At the DFT-LDA level, In3Ga2AsSb4 (R3m) shows a computed E_gap of 0.00 eV.
At the DFT (PBEsol) level, Y2Te3 (Fddd) shows a computed E_gap of 0.36 eV.
According to HSE06 hybrid DFT, Rh2PtCuAl4 (C222) has a computed E_gap of 0.00 eV.
At the DFT (PBEsol) level, TiNi4Ga (Cmmm) shows a computed E_gap of 0.00 eV.
According to HSE12s, YNi2GeP (I4mm) (fixed YRu2GeP cell) has a computed E_gap of 0.00 eV.
At the DFT (PBEsol) level, Cr2AlB (P63/mmc) (-0.8% uniaxial strain along [11-20]) shows a computed E_gap of 0.00 eV.
At the LAK level, Li2SiSe3 (Imm2) shows a computed E_gap of 1.45 eV.
At the r²SCAN+D3(BJ) level, TaNbPt2S6Se2 (Cm) shows a computed E_gap of 0.00 eV.
At the MS2 level, Ba2AgCuSb2 (P-6m2) (fixed Ba2AgCuAs2 cell) shows a computed E_gap of 0.00 eV.
According to HSE06 hybrid DFT, CuCd2GaS4 (I-4) (on the lattice of CuHg2GaS4) has a computed E_gap of 1.81 eV.
At the DFT-LDA level, ScAgPtZn (F-43m) (fixed ScRhPtZn cell) shows a computed E_gap of 0.00 eV.
At the DFT (PBEsol) level, δ-WN (P-6m2) (+0.75% shear strain between [0001] and [1-100]) shows a computed E_gap of 0.00 eV.
At the LDA (VWN) level, corundum-type In2S3 (+0.5% isotropic strain within the (10-10) plane) shows a computed E_gap of 0.19 eV. Experimentally, unstrained In2S3 (β, I41/amd) has a band gap of 2.0 eV.
According to HSE12s, Ti3Cu2NiGaAl2 (Amm2) has a computed E_gap of 0.00 eV.
According to evGW0@r²SCAN, Ca2In3GaTe8 (Pm) (+1.2% biaxial strain in the (010) plane) has a computed E_gap of 1.76 eV.
According to HSE06 hybrid DFT, Ni5CuAl4 (P4/mmm) has a computed E_gap of 0.00 eV.